Simulation summary

Sc2InGaO6 (space group Cm), N_O defect (next to 1 Ga), substituted fraction x = 1/18 / HSEsol (remark: doubtful) / calculated largest gap near EF: 2.584 eV
GeSe, sheet, under -1% of biaxial strain in its plane / HSE03 / calculated largest gap near EF: 2.853 eV / calculated electronic gap between occupied and empty levels: 2.853 eV